First-principles data

rupture of the Si–N linkage upon H$_{2}$PO$_{4}$⁻ attack on Si(NH$_{2}$)$_{2}$(OH)–NHSiH$_{3}$ (a molecular model of silicon nitride) in aqueous media, 3 further explicit waters, etchant at 1 mol/L, associative path; LC-ωPBE-D3(BJ)/SMD//B3LYP-D4 (remark: this method missed its lab check; the vibrations don't confirm a saddle); ΔG(TS3, Si–N cleavage) vs. separated reactants at 25 °C -1.7 kJ/mol
F⁻-induced Si–Si bond scission in the silicon model cluster SiH$_{2}$(OH)–SiH$_{2}$OH in water, 3 further explicit waters, etchant at 1 mol/L, associative path; DLPNO-CCSD(T)/CBS//B3LYP-D4 plus ωB97M-V/SMD solvation (remark: this method missed its lab check; in ωB97M-V/SMD it lies below a neighboring minimum, so is no barrier from that side); Gibbs free energy change at 25 °C from the isolated reactants to the third transition state (transfer of hydrogen) 56.1 kJ/mol
the aqueous cleavage of the Si-O bond of SiF3-OSi(OH)F2 (a cluster model of SiO2) by HF, 3 further explicit waters, etchant at 1 mol/L, associative path; r²SCAN-D4/SMD//B3LYP-D4 (remark: this method missed its lab check; in ωB97M-V/SMD it lies below a neighboring minimum, so is no barrier from that side); Gibbs free energy change at 25 °C from the isolated reactants to the third transition state (transfer of hydrogen) -11.6 kJ/mol
aqueous GaCl$_{2}$(H$_{2}$O)-PH$_{2}$ + HBr reaction (Ga–P cleavage, GaP cluster model), 3 further explicit waters, etchant at 1 mol/L, its parts already together, a path on which the metal first binds the new group; r²SCAN-D4/SMD//B3LYP-D4 (remark: this method missed its lab check; in ωB97M-V/SMD it lies below a neighboring minimum, so is no barrier from that side; includes the metal's uptake of water; the metal may hold too few waters); ΔG(TS3, Ga–P cleavage) vs. separated reactants at 25 °C -7.3 kJ/mol
Si-O bond breaking by HF$_{2}$⁻ in the water-solvated Si(CH$_{3}$)(OH)$_{2}$-OH cluster model of a low-permittivity organosilicate, 3 further explicit waters, etchant at 1 mol/L, associative path; ωB97M-V/SMD//B3LYP-D4 (remark: this method missed its lab check); ΔG(TS3, Si–O cleavage) vs. separated reactants at 25 °C 38.4 kJ/mol; free energy of the product complex with respect to the isolated reactants at 25 °C 2.6 kJ/mol
the aqueous cleavage of the Si-O bond of SiF3-OSi(OH)3 (a cluster model of SiO2) by H2PO4⁻, 3 further explicit waters, etchant at 1 mol/L, associative path; r²SCAN-D4/SMD//B3LYP-D4 (remark: this method missed its lab check; in ωB97M-V/SMD it lies below a neighboring minimum, so is no barrier from that side); Gibbs free energy change at 25 °C from the isolated reactants to the third transition state (transfer of hydrogen) -22.0 kJ/mol
aqueous reaction SiF$_{3}$-NH$_{2}$ + F⁻ (Si–N cleavage, SiN_x cluster model), 3 further explicit waters, etchant at 1 mol/L, associative path; DLPNO-CCSD(T)/CBS//B3LYP-D4 plus ωB97M-V/SMD solvation (remark: this method missed its lab check; in ωB97M-V/SMD it lies below a neighboring minimum, so is no barrier from that side); Gibbs free energy change at 25 °C from the separated reactants to the third transition state (2 H transfers) 16.8 kJ/mol
the aqueous cleavage of the Zr-O bond of Zr(OH)2F-OZr(OH)3 (a cluster model of ZrO2) by HF with H3O⁺, 3 further explicit waters, etchant at 1 mol/L, its parts already together, a path on which the metal first binds the new group; LC-ωPBE-D3(BJ)/SMD//B3LYP-D4 (remark: this method missed its lab check; in ωB97M-V/SMD it lies below a neighboring minimum, so is no barrier from that side; includes the metal's uptake of water; the metal may hold too few waters; forms with a further bridge, which can be much lower, were left out); Gibbs free energy change at 25 °C from the separated reactants to the third transition state (2 H transfers) -127.5 kJ/mol
aqueous cleavage of the Ti-N bond of Ti(OH)3-NHTi(OH)3 (a cluster model of the oxidised surface of a nitride of Ti) by two HF, 3 further explicit waters, etchant at 1 mol/L, its parts already together, a path on which the metal first binds the new group; ωB97M-V/SMD//B3LYP-D4 (remark: this method missed its lab check; no saddle was found, so a constrained structure stands in for it; includes the metal's uptake of water; the metal may hold too few waters; forms with a further bridge, which can be much lower, were left out); ΔG(TS3, Ti–N cleavage) vs. separated reactants at 25 °C -58.6 kJ/mol
splitting of GeH$_{3}$-OH at its Ge-O bond by HF with water as the solvent, 3 further explicit waters, etchant at 1 mol/L, associative path; LC-ωPBE-D3(BJ)/SMD//B3LYP-D4 (remark: this method missed its lab check; no saddle was found, so a constrained structure stands in for it); ΔG(TS3, Ge–O cleavage) vs. separated reactants at 25 °C 14.9 kJ/mol
H$_{3}$PO$_{4}$-assisted hydrolysis of the Si–O bond in the silicon oxynitride cluster model SiF$_{3}$-OSi(NH$_{2}$)$_{3}$ in aqueous solution, 3 further explicit waters, etchant at 1 mol/L, associative path; PBE0-D3(BJ)/SMD//B3LYP-D4 (remark: this method missed its lab check; in ωB97M-V/SMD it lies below a neighboring minimum, so is no barrier from that side); Gibbs free energy change at 25 °C from the isolated reactants to the third transition state (transfer of hydrogen) -28.4 kJ/mol; ΔG(TS4) vs. separated reactants (H transfer, 25 °C) -0.2 kJ/mol
hydrolysis of the Si-Si bond in Si(SiH$_{3}$)F$_{2}$-SiH$_{3}$ (a cluster model of silicon) in aqueous solution, 3 further explicit waters, in pure water, associative path; ωB97M-V/SMD//B3LYP-D4 (remark: this method missed its lab check; in ωB97M-V/SMD it lies below a neighboring minimum, so is no barrier from that side); Gibbs free energy change at 25 °C from the separated reactants to the third transition state (3 H transfers) 66.3 kJ/mol
HF-mediated Si–O bond hydrolysis in SiF$_{3}$–OSiH$_{3}$ (SiO$_{2}$ cluster model) in water, 3 further explicit waters, etchant at 1 mol/L, associative path; r²SCAN-D4/SMD//B3LYP-D4 (remark: this method missed its lab check; in ωB97M-V/SMD it lies below a neighboring minimum, so is no barrier from that side); Gibbs free energy change at 25 °C from the separated reactants to the third transition state (2 H transfers) 23.2 kJ/mol
the aqueous cleavage of the Si-O bond of Si(NH2)3-OSiH3 (a cluster model of silicon oxynitride) by water (helped by H3PO4), 3 further explicit waters, etchant at 1 mol/L, associative path; PBE0-D3(BJ)/SMD//B3LYP-D4 (remark: this method missed its lab check; in ωB97M-V/SMD it lies below a neighboring minimum, so is no barrier from that side); Gibbs free energy change at 25 °C from the separated reactants to the third transition state (2 H transfers) -11.4 kJ/mol; ΔG(TS4) vs. separated reactants (H transfer, 25 °C) -56.9 kJ/mol
reaction of the OH⁻ ion with GeH(SiH$_{3}$)F-H (a cluster model of SiGe) in water that breaks the Ge-H bond, 3 further explicit waters, etchant at 1 mol/L, associative path; LC-ωPBE-D3(BJ)/SMD//B3LYP-D4 (remark: this method missed its lab check; in ωB97M-V/SMD it lies below a neighboring minimum, so is no barrier from that side); Gibbs free energy change at 25 °C from the isolated reactants to the third transition state (transfer of hydrogen) 94.8 kJ/mol
the aqueous cleavage of the Si-Si bond of Si(SiH3)F2-SiH3 (a cluster model of silicon) by F⁻ with NH4⁺, 3 further explicit waters, etchant at 1 mol/L, its parts already together, associative path; LC-ωPBE-D3(BJ)/SMD//B3LYP-D4 (remark: this method missed its lab check; in ωB97M-V/SMD it lies below a neighboring minimum, so is no barrier from that side); Gibbs free energy change at 25 °C from the separated reactants to the third transition state (2 H transfers) 55.4 kJ/mol
the aqueous cleavage of the Ta-O bond of TaO(OH)2-OTaO(OH)2 (a cluster model of Ta2O5) by H2SO4, 3 further explicit waters, etchant at 1 mol/L, its parts already together, a path on which the metal first binds the new group; ωB97M-V/C-PCM//B3LYP-D4 (remark: this method missed its lab check; in ωB97M-V/SMD it lies below a neighboring minimum, so is no barrier from that side; includes the metal's uptake of water; the metal may hold too few waters; forms with a further bridge, which can be much lower, were left out); Gibbs free energy change at 25 °C from the isolated reactants to the third transition state (transfer of hydrogen) -131.5 kJ/mol
Ge–O bond cleavage in GeF$_{3}$-OSiH$_{3}$ (a cluster model of SiGe oxide) by HF in aqueous solution, 3 further explicit waters, etchant at 1 mol/L, associative path; PBE0-D3(BJ)/SMD//B3LYP-D4 (remark: this method missed its lab check; in ωB97M-V/SMD it lies below a neighboring minimum, so is no barrier from that side); Gibbs free energy change at 25 °C from the isolated reactants to the third transition state (transfer of hydrogen) -40.7 kJ/mol; ΔG(TS4) vs. separated reactants (H transfer, 25 °C) -24.6 kJ/mol
aqueous cleavage of the Zn-O bond of Zn(OH)(H2O)2-OGa(OH)2(H2O) (a cluster model of an oxide of In, Ga, Zn or Sn, such as IGZO or ITO) by oxalic acid, 3 further explicit waters, etchant at 1 mol/L, a path on which the metal first binds the new group; ωB97M-V/SMD//B3LYP-D4 (remark: this method missed its lab check; in ωB97M-V/SMD it lies below a neighboring minimum, so is no barrier from that side; a structure keeps a stray imaginary mode; includes the metal's uptake of water; the metal may hold too few waters; forms with a further bridge, which can be much lower, were left out); Gibbs free energy change at 25 °C from the isolated reactants to the third transition state (transfer of hydrogen) -66.1 kJ/mol
aqueous cleavage of the Si-N bond of Si(NH2)2F-NHSiH3 (a cluster model of silicon nitride) by NH2OH (by its O), 3 further explicit waters, etchant at 1 mol/L, associative path; PBE0-D3(BJ)/SMD//B3LYP-D4 (remark: this method missed its lab check; in ωB97M-V/SMD it lies below a neighboring minimum, so is no barrier from that side); Gibbs free energy change at 25 °C from the isolated reactants to the third transition state (transfer of hydrogen) 18.8 kJ/mol; ΔG(TS4) vs. separated reactants (H transfer, 25 °C) -2.7 kJ/mol; Gibbs energy of the sixth transition state relative to the separated reactants (H transfer, 25 °C) 9.3 kJ/mol; Gibbs energy of the seventh transition state relative to the separated reactants (H transfer, 25 °C) 12.6 kJ/mol
cleavage of the Si–N bond in the silicon nitride model cluster SiF$_{3}$-NHSiH$_{3}$ by aqueous OH⁻ in the presence of N(CH$_{3}$)$_{4}$⁺, 3 further explicit waters, etchant at 1 mol/L, its parts already together, associative path; r²SCAN-D4/SMD//B3LYP-D4 (remark: this method missed its lab check; in ωB97M-V/SMD it lies below a neighboring minimum, so is no barrier from that side); Gibbs free energy change at 25 °C from the isolated reactants to the third transition state (transfer of hydrogen) -38.6 kJ/mol; free energy of the Si–N bond-breaking transition state TS4 relative to the isolated reactants at 25 °C -41.3 kJ/mol
aqueous Si(OSiH$_{3}$)F$_{2}$-OSiH$_{3}$ + HF reaction (Si–O cleavage, SiO$_{2}$ cluster model), 4 further explicit waters, etchant at 1 mol/L, associative path; ωB97M-V/C-PCM//B3LYP-D4 (remark: this method missed its lab check; in ωB97M-V/SMD it lies below a neighboring minimum, so is no barrier from that side); Gibbs free energy change at 25 °C from the isolated reactants to the third transition state (transfer of hydrogen) 46.8 kJ/mol
Ge–O bond cleavage in Ge(OH)$_{2}$F-OSiH$_{3}$ (a cluster model of SiGe oxide) by HF in aqueous solution, 3 further explicit waters, etchant at 1 mol/L, associative path; LC-ωPBE-D3(BJ)/SMD//B3LYP-D4 (remark: this method missed its lab check; in ωB97M-V/SMD it lies below a neighboring minimum, so is no barrier from that side); Gibbs free energy change at 25 °C from the separated reactants to the third transition state (2 H transfers) 30.1 kJ/mol; ΔG(TS4) vs. separated reactants (H transfer, 25 °C) 28.5 kJ/mol
the aqueous cleavage of the Si-Si bond of Si(SiH3)2(OH)-SiH3 (a cluster model of silicon) by F⁻, 1 further explicit water, etchant at 1 mol/L, associative path; DLPNO-CCSD(T)/CBS//B3LYP-D4 plus ωB97M-V/SMD solvation (remark: this method missed its lab check; in ωB97M-V/SMD it lies below a neighboring minimum, so is no barrier from that side; with so few waters the separated reactants lie too high, so the etchant seems too reactive); Gibbs free energy change at 25 °C from the isolated reactants to the third transition state (transfer of hydrogen) 13.8 kJ/mol
the aqueous cleavage of the Si-Si bond of SiH2-SiH2 in the ring SiH2(SiH2)3 (a cluster model of amorphous silicon) by HF2⁻, 3 further explicit waters, etchant at 1 mol/L, associative path; LC-ωPBE-D3(BJ)/SMD//B3LYP-D4 (remark: this method missed its lab check; no saddle was found, so a constrained structure stands in for it); G(TS3) − G(separated reactants) at 25 °C for forming the Si–F bond with 2 H transfers 60.1 kJ/mol
aqueous cleavage of the Si-O bond of Si(OH)3-OSiH3 (a cluster model of SiO2) by water (helped by acetic acid), 3 further explicit waters, etchant at 1 mol/L, associative path; LC-ωPBE-D3(BJ)/SMD//B3LYP-D4 (remark: this method missed its lab check; in ωB97M-V/SMD it lies below a neighboring minimum, so is no barrier from that side); Gibbs free energy change at 25 °C from the isolated reactants to the third transition state (transfer of hydrogen) 73.2 kJ/mol
aqueous cleavage of the B-N bond of B(OH)2-NHBH2 (a cluster model of boron nitride) by HF, 3 further explicit waters, etchant at 1 mol/L, associative path; r²SCAN-D4/SMD//B3LYP-D4 (remark: this method missed its lab check; in ωB97M-V/SMD it lies below a neighboring minimum, so is no barrier from that side); ΔG(TS3, B–N cleavage) vs. separated reactants at 25 °C 40.7 kJ/mol
aqueous-phase rupture of the Zr–O linkage in Zr(OH)$_{3}$-OZr(OH)$_{3}$, a cluster mimicking ZrO$_{2}$, by HF$_{2}$⁻ in the presence of NH$_{4}$⁺, 3 further explicit waters, etchant at 1 mol/L, its parts already together, a path on which the metal first binds the new group; ωB97M-V/C-PCM//B3LYP-D4 (remark: this method missed its lab check; in ωB97M-V/SMD it lies below a neighboring minimum, so is no barrier from that side; includes the metal's uptake of water; the metal may hold too few waters; forms with a further bridge, which can be much lower, were left out); ΔG(isolated reactants → TS3) at 25 °C with the Zr-F bond forming in TS3 -128.2 kJ/mol; free energy of the Zr–O bond-breaking transition state TS4 relative to the isolated reactants at 25 °C -149.9 kJ/mol
Ge–O bond cleavage in Ge(OH)$_{3}$-OSiH$_{3}$ (a cluster model of SiGe oxide) by H$_{3}$PO$_{4}$ in aqueous solution, 3 further explicit waters, etchant at 1 mol/L, associative path; ωB97M-V/SMD//B3LYP-D4 (remark: this method missed its lab check; in ωB97M-V/SMD it lies below a neighboring minimum, so is no barrier from that side); ΔG(TS3, Ge–O cleavage) vs. separated reactants at 25 °C 35.6 kJ/mol
reaction in which aqueous H$_{2}$O$_{2}$ retains its O–O bond while splitting the Ta–N bond of a TaO(OH)$_{2}$-NHTaO(OH)$_{2}$ cluster mimicking an oxidized tantalum nitride surface, 3 further explicit waters, etchant at 1 mol/L, a path on which the metal first binds the new group; r²SCAN-D4/SMD//B3LYP-D4 (remark: this method missed its lab check; no saddle was found, so a constrained structure stands in for it; includes the metal's uptake of water; the metal may hold too few waters; forms with a further bridge, which can be much lower, were left out); ΔG(TS3, Ta–N cleavage) vs. separated reactants at 25 °C -75.0 kJ/mol
OH⁻ attack on SiH(SiH$_{3}$)$_{2}$-H (a cluster representing silicon) with Si–H cleavage in water, 3 further explicit waters, etchant at 1 mol/L, associative path; r²SCAN-D4/SMD//B3LYP-D4 (remark: this method missed its lab check; in ωB97M-V/SMD it lies below a neighboring minimum, so is no barrier from that side); Gibbs free energy change at 25 °C from the isolated reactants to the third transition state (transfer of hydrogen) 44.1 kJ/mol
HF-mediated Si–O bond hydrolysis in Si(OSiH$_{3}$)F$_{2}$–OSiH$_{3}$ (SiO$_{2}$ cluster model) in water, 3 further explicit waters, etchant at 1 mol/L, associative path; PBE0-D3(BJ)/SMD//B3LYP-D4 (remark: this method missed its lab check; in ωB97M-V/SMD it lies below a neighboring minimum, so is no barrier from that side); Gibbs free energy change at 25 °C from the isolated reactants to the third transition state (transfer of hydrogen) 59.0 kJ/mol